Computed values

Al4NP2As (Pmm2) by DFT-PBEsol → formation energy -0.57 eV per atom
MgCdSn2P4 (I-4) by r²SCAN+D3(BJ)-ATM → formation energy -0.29 eV per atom
ScPt2Sn (P63/mmc, #194) by r²SCAN+D3(BJ)-ATM → formation energy -1.04 eV per atom
Zr2GaBi3 (P-4m2, #115) by DFT-r2SCAN → formation energy -0.38 eV per atom